DFT results

compound, system, functional, remark, result
a shorted capacitor of monoclinic (P21/c) ZrO2 (001) between O-ended RuO2(100) electrodes, "8 cation planes thick, clamped to the polar phase's lattice, twofold axis a along the polar phase's long axis, rutile RuO2 strained to fit the film, abrupt single-domain model", spin-polarized r2SCAN+rVV10 on geometries relaxed without spin, not checked against measurements; an electrode reconstructed; an energy is sensitive to spin; an electrode reconstructed in the reference capacitor; the film didn't stay polar in the reference capacitor, energy relative to the same capacitor with a film that started polar 38 meV per formula unit
missing O atom near the interface of a HfO2 film on Si(001), "1.1 Å into the amorphous HfO2 from interface 1, the upper (001) face of Si against HfO2, total charge +2, reaction: H in the O vacancy + H on a nearby anion → the vacancy + H2", DFT-r2SCAN, one path at one site in one model; the H2 is bound to the site; the end is hardly a minimum; not checked against measurements, activation energy of the reverse reaction 0.00 eV; E_FS − E_IS 2.70 eV